{"formula": "Pt₂MnZr", "sg": "I4/mmm, #139", "case": "Al_Pt, 1/16 substitution", "xc": "r2SCAN meta-GGA", "substitution energy [eV]": 1.1}
{"formula": "romarchite (tin monoxide)", "case": "Y_Sn, 1/16 substitution", "xc": "r2SCAN+D3(BJ)", "substitution energy [eV]": -3.5}
{"formula": "Mg₂Ba₃", "sg": "P4/mmm, #123", "case": "(110) face, 6.0 Å slab", "xc": "DFT (PBEsol)", "surface formation energy [J/m2]": 0.4}
{"formula": "YHBrI", "sg": "P6₃mc, #186", "case": "atomically thin sheet, 1L nanosheet", "xc": "r2SCAN+D3(BJ)", "remark": "doubtful", "CBM depth below vacuum [eV]": 2.5}
{"formula": "NiAuSb", "sg": "F4̄3m, #216", "xc": "HSE06 hybrid DFT", "remark": "doubtful: it includes the strain energy of another functional's geometry", "formation energy [eV atom⁻¹]": -0.1}
{"formula": "ZnFr₂Te₂", "sg": "C2/c, #15", "case": "As_Te, 1/12 substitution", "xc": "r2SCAN meta-GGA", "cell length a [Å]": 10.73, "b lattice parameter [Å]": 15.57, "lattice constant c [Å]": 7.205, "⟨d⟩ from the doped site to its 2 NNs [Å]": 2.498, "per-atom volume change ΔV/V0 [%]": -0.887}
{"formula": "GaPt₂Fe", "sg": "I4/mmm, #139", "xc": "MACE-MPA-0 (machine-learned potential)", "bulk modulus B [GPa]": 181}
{"formula": "ZnRh₄Hf₂Sc", "sg": "R3̄m, #166", "xc": "DFT (PBEsol)", "N(E) within ~0.4 eV of EF [states/eV per atom]": 0.555}